crystal & theory & remark & energy barrier measured from the isolated adsorbed reactants [eV] \\
\hline
the reaction Nb(CH3O)* + H* → Nb* + CH3OH* on Si-terminated NbSi2(10-12) & RPBE//rev-vdW-DF2 & a much lower path may exist & 2.65 \\
c-[C(C)CHCHCHCH]* + O* → c-[C(C)CCHCHCH]* + OH* on Ir(211) & r²SCAN+rVV10//rev-vdW-DF2 & the same calculation in rev-vdW-DF2 missed its lab check; the barrier may be too low, as DFT didn't follow the whole path & 1.73 \\
the reaction CH3CH2OH* + F* → CH3CH2O* + HF* on Ru(0001) & r²SCAN+rVV10//rev-vdW-DF2 & the same calculation in rev-vdW-DF2 missed its lab check; a lower minimum lies just before the saddle & 0.19 \\
the reaction MoCp2* + O* → Mo(cyclo[CCHCHCHCH])(Cp)* + OH* on Mo(321) & optB88-vdW//rev-vdW-DF2 & the same calculation in rev-vdW-DF2 missed its lab check; the barrier may be far too high, as the path may not begin at the reactant's lowest pose & 1.78 \\